{"formula": "B1 niobium monocarbide (001) surface", "case": "thickness t = 13.5 Å", "xc": "GGA-PBEsol", "vacuum work function [eV]": 3.91, "expt.": "NbC (Fm-3m): work function = 3.8 eV"}
{"formula": "FLi4N", "sg": "I41/a", "xc": "LAK", "remark": "doubtful", "harmonic mean of the directional hole effective masses [m0]": 4.707}
{"formula": "ScInN2", "sg": "P4/mmm", "xc": "GGA-PBE", "CBM effective mass [m0]": 0.09}
{"formula": "hcp nickel", "sg": "P63/mmc", "xc": "r²SCAN", "density of states within about 0.2 eV of the Fermi energy [states/eV per atom]": 1.597, "⟨v_F⟩ [10⁵ m/s]": 2.606, "electron spin polarization in an energy window around E_F [%]": -82.39, "largest local spin magnetic moment μ_spin [Bohr magnetons]": 0.722, "expt.": "Ni (fcc, Fm-3m): ordered moment = 0.6 μB (for Ni, 0 K, neutron diffraction)"}
{"formula": "RuNiAl2", "sg": "P4/mmm", "case": "neutral Ni vacancy, 32-atom cell, from the pure elements", "xc": "GGA-PBE", "formation energy E_f [eV]": 1.39}
{"formula": "DyPtBi intermetallic", "sg": "F-43m", "xc": "SevenNet-l3i5 (machine-learned potential)", "V/N [A^3/atom]": 25.5}
{"formula": "perovskite potassium zinc fluoride", "xc": "LDA", "remark": "doubtful", "harmonic mean of the directional hole effective masses [m0]": 1.036}
{"formula": "VCoSi (vanadium cobalt silicide)", "sg": "Pnma", "xc": "GGA-PBE", "computed E_gap [eV]": 0.00}
{"formula": "2H-tungsten ditelluride", "sg": "P63/mmc", "case": "isolated sheet, 3-layer stack", "xc": "HSE06@PBE", "electron affinity (EA) [eV]": 3.42}
{"formula": "Ba2LaTaO6 (barium lanthanum tantalum oxide)", "sg": "R-3", "case": "N dopant on an O site (N(O)), 8.33% N substitution", "xc": "RPBE", "total magnetic moment per cell [Bohr magnetons]": 1, "largest local spin magnetic moment μ_spin [Bohr magnetons]": 0.801}
{"formula": "CaBi2 intermetallic", "sg": "Cmcm", "case": "(001) face, thickness t = 9.0 Å", "xc": "LDA", "vacuum work function [eV]": 3.94}
{"formula": "NbSSe", "sg": "P63mc", "case": "sheet, 1 layer", "xc": "rev-vdW-DF2", "formation energy from the elements [eV per atom]": -0.95}